Computed values

T-phase (P42/nmc) ZrO$_2$ (110) film with 8 layers of metal ions and vacuum on both sides, orientation given in the axes of a 3.6 × 3.6 × 5.2 Å cell, both faces clean by HSE06 on r2SCAN+rVV10 geometries (remark: this method missed its lab check; it may have no barrier to the lower form; only metastable; the k-mesh can miss a band edge) => depth of the bulk valence band maximum below the average of the two surface vacuum levels 8.88 eV
free-standing (010) slab of nonpolar orthorhombic (Pbcn) HfO$_2$ with 5 cation layers, orientation given in the axes of a 4.9 × 5.7 × 5.2 Å cell, both faces clean by one-shot HSE06 on r2SCAN+rVV10 orbitals and geometries (remark: not checked against measurements; the k-mesh can miss a band edge) => VBM depth below the mean vacuum level of the two faces 8.07 eV, electron affinity χ (two-surface average) 2.17 eV, computed E$_{gap}$ (counting any surface states) 5.90 eV
isolated slab with 6 metal-atom layers built from bulk P21/c Hf$_{0.5}$Zr$_{0.5}$O$_2$ in the (010) orientation, ordering: alternating Hf/Zr planes, in-plane lattice: relaxed, areas: as cut, adsorbates: none by r2SCAN+rVV10 (remark: the same calculation in HSE06 missed its lab check; the k-mesh can miss a band edge) => ionization energy from the bulk VBM at the surface with the higher vacuum level 8.15 eV, IE from the bulk valence band edge (lower-E$_{vac}$ face) 8.13 eV